| compound | system | theory | remark | isotropic ²⁹Si hyperfine coupling a [MHz] | axial ²⁹Si hyperfine coupling b (A∥ = a + 2b) [MHz] |
|---|---|---|---|---|---|
| β-Si₃N₄ | Oᵢ-O_N, charge 0, spin 1/2, on the N site with 3 Si at a mean 1.73 Å, about Cs symmetry, nucleus: Si with 4 N at 1.71 to 1.77 Å, 2.92 Å from the atom with the most spin, mean of 2 alike | DD-PBE0 on HSE06 geometries | the isotropic part lacks core polarization | 8.43 | -0.81 |